DFT results

When monoclinic Ag3Al5(2 0 1) surface in No. 8 is calculated with r2SCAN+rVV10, the γ_surf is 1.13 J/m².

We ran r2SCAN+rVV10 on orthorhombic MgSiN2(0 1 0) surface and found that its γ_surf is 2.35 J/m².

When rhombohedral PdCu6(10-17) surface in No. 166 is calculated with r²SCAN, the γ_surf is 1.57 J/m².

We ran r²SCAN on monoclinic CuAlTeSe(2 0 -1) surface in No. 9 and found that its γ_surf is 0.42 J/m².

When monoclinic Mn2VO5(0 0 1) surface in No. 15 is calculated with r2SCAN+rVV10, the γ_surf is 1.03 J/m².

When cubic MgSc2O4(1 0 0) surface in No. 227 is calculated with r2SCAN+U+rVV10, the γ_surf is 1.46 J/m².

When monoclinic KTlS(1 0 -2) surface in No. 11 is calculated with r2SCAN+rVV10, the γ_surf is 0.32 J/m².

When rhombohedral Mn2Fe5Al(11-26) surface in No. 166 is calculated with r²SCAN, the γ_surf is 2.12 J/m².

When orthorhombic Ga2AlN3(0 1 0) surface in No. 44 is calculated with r²SCAN, the γ_surf is 2.04 J/m².

We ran r²SCAN on tetragonal Pd5HgSb(1 0 0) surface in No. 123 and found that its γ_surf is 1.25 J/m².

We ran r2SCAN+rVV10 on tetragonal Pb5Bi3(1 0 3) surface in No. 140 and found that its γ_surf is 0.48 J/m².

When the (11-23) surface of Hf6Zr3N in P63/mcm is calculated with r²SCAN, the γ_surf is 1.96 J/m².

When the (113) surface of HfCuGe2 in P4/nmm is calculated with r²SCAN, the γ_surf is 1.55 J/m².

We ran r²SCAN on orthorhombic CsGdMo2O8(0 1 0) surface in No. 49 and found that its γ_surf is 0.20 J/m².

When orthorhombic USnTe4(0 1 5) surface in No. 44 is calculated with r2SCAN+rVV10 (remark: perhaps lowered by a distortion), the γ_surf is 0.28 J/m².

When the (011) surface of Ba6RhAu3 in P21/c is calculated with r²SCAN, the γ_surf is 0.44 J/m².

When triclinic PdTe7Se32(-2 1 1) surface in No. 1 is calculated with r2SCAN+rVV10 (remark: perhaps lowered by a distortion), the γ_surf is 0.22 J/m².

We ran r²SCAN on the (01-15) surface of La2Ni3Ir in R-3m (no spin) and found that its γ_surf is 1.25 J/m².

We ran r2SCAN+D4 on monoclinic GeSi2As3(2 0 -1) surface in No. 12 and found that its γ_surf is 0.13 J/m².

When the (100) surface of SrAlSiN3 in Cc is calculated with r²SCAN (remark: may be polar), the γ_surf is 1.88 J/m².

When Ruddlesden-Popper Ba2PbO4(1 0 0) surface in No. 139 is calculated with r2SCAN+rVV10, the γ_surf is 0.94 J/m².

When hexagonal antiperovskite Ba3BiN(10-10) surface is calculated with r²SCAN, the γ_surf is 0.44 J/m².

When rhombohedral YNi6Ge4(10-14) surface in No. 166 is calculated with r²SCAN, the γ_surf is 1.06 J/m².

We ran GGA-PBEsol on triclinic LaTi7Ta8C16(1 3 2) surface in No. 2 and found that its γ_surf is 1.40 J/m².